{"formula": "Al2CuAu", "sg": "P-3m1, trigonal", "xc": "DFT-PBE", "lowest optical-branch frequency at the BZ center (negative for an imaginary mode) [cm-1]": 95.15}
{"formula": "PdPtCoMn", "sg": "Pmmm, orthorhombic", "xc": "MACE-MPA-0 (machine-learned potential)", "lowest optical-branch frequency at the BZ center (negative for an imaginary mode) [cm-1]": 105.7}
{"formula": "HgCdSSe", "sg": "P3m1, trigonal", "case": "(0001) biaxial strain, ε = -1%", "xc": "Stillinger-Weber (force field)", "lowest optical-branch frequency at the BZ center (negative for an imaginary mode) [cm-1]": 64.90}
{"formula": "aluminium oxychloride", "sg": "Pmmn, orthorhombic", "case": "uniaxially strained by +2% along [100], zero transverse strain", "xc": "r2SCAN+rVV10", "lowest optical-branch frequency at the BZ center (negative for an imaginary mode) [cm-1]": 129.5}
{"formula": "ordered In0.5Ga0.5Se", "case": "free-standing 2D crystal, -1% uniaxial strain along the shortest lattice vector", "xc": "PET-OMat-S+D3(BJ) (machine-learned potential)", "lowest optical-branch frequency at the BZ center (negative for an imaginary mode) [cm-1]": 41.38}
{"formula": "LiCaP", "sg": "P-62m", "xc": "DFT-PBEsol", "lowest optical-branch frequency at the BZ center (negative for an imaginary mode) [cm-1]": 150.0}
{"formula": "SiGe", "sg": "P3m1", "case": "at 4 GPa", "xc": "PET-MAD-S 1.6 (machine-learned potential)", "lowest optical-branch frequency at the BZ center (negative for an imaginary mode) [cm-1]": 59.37}
{"formula": "cadmium(II) iodide", "case": "free-standing 2D crystal, biaxially strained in plane by +1%", "xc": "vdW-DF2", "lowest optical-branch frequency at the BZ center (negative for an imaginary mode) [cm-1]": 40.47}
{"formula": "GaAs", "sg": "R-3m", "case": "on the lattice of GaP", "xc": "DFT-PBEsol", "lowest optical-branch frequency at the BZ center (negative for an imaginary mode) [cm-1]": 24.45}
{"formula": "Ag5PS4Cl2", "sg": "Amm2, orthorhombic", "case": "(010) biaxial strain, ε = -1.6%", "xc": "DFT-PBE", "lowest optical-branch frequency at the BZ center (negative for an imaginary mode) [cm-1]": 22.52, "average ε∞": 6.405, "mean long-wavelength refractive index": 2.531}
{"formula": "cubic perovskite barium tin oxide", "xc": "PET-OMAD-S (machine-learned potential)", "lowest optical-branch frequency at the BZ center (negative for an imaginary mode) [cm-1]": 120.5}
{"formula": "TaNbCSi", "sg": "R3m, rhombohedral", "xc": "MACE-MPA-0 (machine-learned potential)", "lowest optical-branch frequency at the BZ center (negative for an imaginary mode) [cm-1]": 113.5}